Simulation summary

r2SCAN+rVV10 predicts that 4H polytype SiC(11-20), adsorbed H coverage 18.6 nm⁻² on the initially clean surface (periodic surface cell, 1.07 nm² in area) (remark: a rebuilt layer, which a real surface needn't reach; from a provisional projection) has an ICOHP_avg,before of retained C–Si back bonds for surface C that ends up bonded to 1 added H of -8.38 eV and an average C-Si back-bond ICOHP after surface modification (unbroken bonds, surface C with 1 added H) of -7.27 eV.